[HSE06] Au3Y3Se4S2 [R3] (remark: doubtful: it includes the strain energy of another functional's geometry): alloy formation enthalpy from the P3m1 parent compounds AuYS2 and AuYSe2 = -36.85 meV/atom